Computed values

Crystal & Case & Method & Remark & Optical permittivity along a & Optical permittivity along b & Optical permittivity along c \\
\hline
PbTiO3 in its perovskite form & +1% biaxial strain in the (001) film plane, Amm2 symmetry, axes of the pseudocubic cell with a ≤ b & GGA-PBEsol & the same calculation in PBEsol on the r2SCAN+rVV10 structure missed its lab check & 7.21 & 7.21 & 7.62 \\